## HF-dosed clean amorphous InGaZnO4, 6.0 HF/nm², recoil ejection of F from the surface, F launched straight out along the surface normal, E_recoil = 6.129 eV, 1×F-Zn + 1×F-In bonds, 0.38 Å under the highest atom, A = 1.16 nm², T = 0 K, one run
r²SCAN molecular dynamics results
remark: the fragment may still share charge with the slab where its flight was stopped; a learned potential made the glass
force pulling the F back (at 6.98 fs): 2.16 eV/Å
force pulling the F back (at 14.68 fs): 2.16 eV/Å
force pulling the F back (at 21.92 fs): 1.80 eV/Å
force pulling the F back (at 30.92 fs): 1.22 eV/Å
force pulling the F back (at 41.42 fs): 0.71 eV/Å
force pulling the F back (at 53.42 fs): 0.45 eV/Å

## initially bare Mo(110), then modified (added F: 3.6 per nm²), recoil ejection of F from the surface, kick along the outward normal to the F atom, which has 3 F-Mo bonds to the surface and is outermost, 0.84 nm² cell at 0 K, one trajectory after a recoil of 5.69 eV
r²SCAN molecular dynamics results
remark: the fragment may still share charge with the slab where its flight was stopped
force pulling the F back (at 7.26 fs): 2.45 eV/Å
force pulling the F back (at 15.44 fs): 2.38 eV/Å
force pulling the F back (at 23.42 fs): 1.89 eV/Å
force pulling the F back (at 34.85 fs): 1.24 eV/Å
force pulling the F back (at 48.52 fs): 0.59 eV/Å
force pulling the F back (at 61.16 fs): 0.40 eV/Å